Crystal & System & Theory & Remark & Segregation energy from the film's middle (negative if favorable) [eV per In] \\
\hline
a free-standing (110) film of 6 cation layers cut from rutile (P42/mnm) TiO2 & 2×1 cell, bare, doped with 2 In for Ti and 1 O vacancy per 38 Å² cell, dopants in the second cation layer & r²SCAN+rVV10 & this method missed its lab check & -0.161 \\
free-standing ZrO$_{2}$ slab (parent phase: monoclinic P21/c, orientation: ($\bar{1}$11), cation layers: 6) & unpassivated, 44 Å² cell containing 2 In_Zr and 1 oxygen vacancy, dopants in the first cation layer at the surface & r²SCAN on r²SCAN+rVV10 geometries & the same calculation in r2SCAN+rVV10 missed its lab check & -0.811 \\
free-standing α-Al$_{2}$O$_{3}$(0001) slab (corundum, R$\bar{3}$c) with 7 cation layers & Miller-indexed on a 4.8 × 4.8 × 13.0 Å cell, 2×2 surface supercell, no adsorbates, 1 In replacing Al per 78 Å² cell in the outermost cation layer & r²SCAN+rVV10 & this method missed its lab check & -0.668 \\
freestanding (10$\bar{1}$0)-oriented film of wurtzite GaN (P63mc, 6 cation layers thick) & p(2×1), clean surfaces, 1 In on Ga sites per 33 Å², dopants one cation layer below the surface & LDA on r²SCAN+rVV10 geometries & the same calculation in r2SCAN+rVV10 missed its lab check & -0.088 \\